First-principles data

At the GGA-PBEsol level, a scandium substitutional on hafnium (Sc_{Hf}) in HfPtNiZn (I-4m2, no. 119) (sublattice concentration 1/8) shows a substitution energy of -0.3 eV.
According to PET-OMAD-S (machine-learned potential), a silicon substitutional on indium (Si_{In}) (next to 1 As and 5 Sb) in In7As3Sb4 (C2/m, no. 12) (sublattice concentration 1/21) has a substitution energy of 0.5 eV.